(001)-oriented Pt2Cu3 surface in P4_2/m, 7.6 Å thick film by DFT (PBEsol) → specific surface energy 2.06 J/m2
(110)-oriented Ti5Ru4Ga surface in P4/mmm, 4.3 Å thick film by DFT (PBEsol) → specific surface energy 2.36 J/m2